{"formula": "N₂ on Mo(111)", "xc": "rev-vdW-DF2", "shortest bond from adsorbate N to surface Mo [Å]": 2.15, "N-N bond length within the adsorbate [Å]": 1.40}